DFT results

formula	symmetry	system	functional	remark	overall energy of reaction per atom etched [eV]
chlorinated m-HfO2(-111) with 9.2 Cl/nm²	-	reaction Hf* + 4 Cl* + CH3CN(g) → Hf vacancy + HfCl4(CH3CN)(g) at a top Hf atom (originally bonded to 4 O and 3 Cl), 1.31 nm² cell	HSE06-D3(BJ)//r2SCAN+rVV10	not checked against measurements; includes the strain of a crowded layer; may include a rearrangement of the surface	1.14
clean α-Al2O3(0001)	-	reaction Al* + 3 Hhfac(g) → Al vacancy holding 3 H + Al(hfac)3(g) at a top Al atom (originally bonded to 3 O), 1.37 nm² cell	RPBE//r2SCAN+rVV10	r2SCAN+rVV10 missed its lab check on which materials etch	-2.31
β-ZrF4(100) slab	-	reaction Zr* + 4 F* + 3 Zn(C2H5)2(g) → Zr vacancy + ZrF(C2H5)3(g) + 3 ZnF(C2H5)(g) at a top Zr atom (originally bonded to 6 F), 1.54 nm² cell	RPBE//r2SCAN+rVV10	r2SCAN+rVV10 missed its lab check on which materials etch	4.48
(11-20) face of alpha-AlF3	-	reaction Al* + 3 F* + HNMe2(g) → Al vacancy + AlF2(NMe2)(g) + HF(g) at a top Al atom (originally bonded to 5 F), 1.39 nm² cell	r2SCAN+rVV10	this method missed its lab check on which materials etch	5.17
(10-14) facet of NiCl2	-	reaction Ni* + 2 Cl* + 2 PMe3(g) → Ni vacancy + NiCl2(PMe3)2(g) at a top Ni atom (originally bonded to 5 Cl), 1.44 nm² cell	rev-vdW-DF2//r2SCAN+rVV10	not checked against measurements; another spin state is close in energy; its electronic state is in doubt	-0.72
ScF3(100) at its fivefold site	-	reaction Sc* + 3 F* + 2 SiCl4(g) → Sc vacancy + ScFCl2(g) + 2 SiFCl3(g) at a top Sc atom (originally bonded to 5 F), 1.62 nm² cell	ωB97M-V//r2SCAN+rVV10	r2SCAN+rVV10 missed its lab check on which materials etch; the vacancy's form may be peculiar to r2SCAN+rVV10	4.65
bulk Cu	Fm-3m	etch reaction Cu(s) + 2 HCl(g) + 2 pyridine(g) → CuCl2(py)2(g) + H2(g) (py = pyridine)	rev-vdW-DF2//r2SCAN+rVV10	only r2SCAN+rVV10 has a lab check's verdict	-0.62
solid ZrF4	C2/c	etch reaction ZrF4(s) + 2 THF(g) → ZrF4(THF)2(g)	ωB97M-V//r2SCAN+rVV10	only r2SCAN+rVV10 has a lab check's verdict	0.65
bulk MgO	Fm-3m	etch reaction MgO(s) + 2 Htfac(g) → Mg(tfac)2(g) + H2O(g) (tfac = trifluoroacetylacetonate)	ωB97M-V//r2SCAN+rVV10	only r2SCAN+rVV10 has a lab check's verdict	0.14
fluorinated wurtzite ZnO(10-10), with 11.9 F per nm²	-	reaction Zn* + 2 F* + Hhfac(g) → Zn vacancy + ZnF(hfac)(g) + HF(g) at a top Zn atom (originally bonded to 4 F and 1 O), 1.34 nm² cell	rev-vdW-DF2//r2SCAN+rVV10	r2SCAN+rVV10 missed its lab check on which materials etch; the surface is metastable, as it has a lower form	1.86
non-crystalline GaF3	-	reaction Ga* + 3 F* + Al(CH3)3(g) → Ga vacancy + GaF2(CH3)(g) + AlF(CH3)2(g) at a top Ga atom (originally bonded to 5 F), 1.39 nm² cell	rev-vdW-DF2//r2SCAN+rVV10	r2SCAN+rVV10 missed its lab check on which materials etch; one site of one small amorphous model	0.82
bixbyite-structure In2O3(111) fluorinated to 3.4 F per nm²	-	reaction In* + 3 F* + 2 Al(CH3)3(g) → In vacancy + InF(CH3)2(g) + 2 AlF(CH3)2(g) at a top In atom (originally bonded to 3 O and 3 F), 1.78 nm² cell	ωB97M-V//r2SCAN+rVV10	r2SCAN+rVV10 missed its lab check on which materials etch	3.64
HfF4(100) carrying one additional HfF4 formula unit	-	reaction Hf* + 4 F* + TMEDA(g) → HfF4(TMEDA)(g) (TMEDA = tetramethylethylenediamine) at the added Hf atom (originally bonded to 6 F), 1.52 nm² cell	HSE06-D3(BJ)//r2SCAN+rVV10	not checked against measurements	-0.23
non-crystalline HfOF2	-	reaction Hf* + 4 F* + 3 HCl(g) → Hf vacancy + HfFCl3(g) + 3 HF(g) at a top Hf atom (originally bonded to 6 F), 1.39 nm² cell	ωB97M-V//r2SCAN+rVV10	r2SCAN+rVV10 missed its lab check on which materials etch; one site of one small amorphous model	3.62
Ir(111) surface with an adatom	-	reaction Ir* + Hacac(g) → Ir(acac)(g) + 0.5 H2(g) at the added Ir atom (originally bonded to 3 Ir), 1.59 nm² cell	r2SCAN+rVV10	not checked against measurements	3.66
fluorinated β-Ga2O3(010), with 11.6 F per nm²	-	reaction Ga* + 3 F* + 3 HCOOH(g) → Ga vacancy + Ga(HCOO)3(g) + 3 HF(g) at a top Ga atom (originally bonded to 3 F and 2 O), 1.37 nm² cell	r2SCAN+rVV10	this method missed its lab check on which materials etch; the surface is metastable, as it has a lower form	4.24
bulk CaF2	Fm-3m	etch reaction CaF2(s) + 2 CH4(g) → Ca(CH3)2(g) + 2 HF(g)	ωB97M-V//r2SCAN+rVV10	only r2SCAN+rVV10 has a lab check's verdict	10.00
bulk SnF4	I4/mmm	etch reaction SnF4(s) + PMe3(g) → SnF4(PMe3)(g)	r2SCAN+rVV10	-	0.54
(01-12) facet of InF3	-	reaction In* + 3 F* + 2 PMe3(g) → In vacancy + InF3(PMe3)2(g) at a top In atom (originally bonded to 6 F), 1.17 nm² cell	r2SCAN+rVV10	not checked against measurements	2.22
(0001) facet of LaF3	-	reaction La* + 3 F* + 3 CH3OH(g) → La vacancy + La(OCH3)3(g) + 3 HF(g) at a top La atom (originally bonded to 9 F), 1.33 nm² cell	HSE06-D3(BJ)//r2SCAN+rVV10	r2SCAN+rVV10 missed its lab check on which materials etch	7.73
Co(0001) surface with an adatom	-	reaction Co* + 4 PF3(g) → Co(PF3)4(g) at the added Co atom (originally bonded to 3 Co), 1.31 nm² cell	rev-vdW-DF2//r2SCAN+rVV10	not checked against measurements; a structure isn't fully relaxed	-2.24
solid SrF2	Fm-3m	etch reaction SrF2(s) + CH4(g) → SrF(CH3)(g) + HF(g)	RPBE//r2SCAN+rVV10	only r2SCAN+rVV10 has a lab check's verdict	5.95
(010) facet of YF3	-	reaction Y* + 3 F* + 2 CH4(g) → Y vacancy + YF(CH3)2(g) + 2 HF(g) at a top Y atom (originally bonded to 8 F), 1.66 nm² cell	RPBE//r2SCAN+rVV10	r2SCAN+rVV10 missed its lab check on which materials etch	8.84
(10-10) facet of LaCl3	-	reaction La* + 3 Cl* + CH3COOH(g) → La vacancy + LaCl2(CH3COO)(g) + HCl(g) at a top La atom (originally bonded to 8 Cl), 1.96 nm² cell	HSE06-D3(BJ)//r2SCAN+rVV10	r2SCAN+rVV10 missed its lab check on which materials etch	4.83